crystal	system	method	remark	result
an O vacancy with added N near the interface of amorphous Al2O3 on amorphous InGa3Zn2O8	0.8 Å into the amorphous InGa3Zn2O8 from interface 2	TASK	one site in one model; the same calculation in HSE06 missed its lab check	transition level above valence band of amorphous InGa3Zn2O8 (+1/-1) 1.34 eV
O-vacancy defect with NH added, near the a-HfO<sub>2</sub>/a-InGa<sub>3</sub>Zn<sub>2</sub>O<sub>8</sub> heterointerface	depth in a-InGa<sub>3</sub>Zn<sub>2</sub>O<sub>8</sub> = 0.7 Å, relative to interface 1	HISS	one site in one model; a metastable level in HSE06; the passivant doesn't stay bonded at the defect; includes a wider rearrangement of the stack; the same calculation in HSE06 missed its lab check	transition level above valence band of amorphous InGa3Zn2O8 (+4/+3) 2.74 eV; transition level above valence band of amorphous InGa3Zn2O8 (+2/+1) 2.48 eV